tetragonal Hf$_{3}$Nb$_{2}$C$_{3}$N$_{2}$ in I4/mmm, #139 by MACE-MPA-0 (machine-learned potential) -> bulk modulus 294 GPa
D022 NbAl3, substitutional Bi on the Al site (site 1 of 2), on 1 of 27 sublattice sites by r²SCAN+SOC -> density of states within about 0.4 eV of the Fermi level 0.217 states/eV per atom